Q: What does HSE06 with spin–orbit coupling give for Ga1 La5 Te8 (I-4)?
A: The S (undoped, τ ∝ 1/DOS, 900 K) is -549 μV K⁻¹.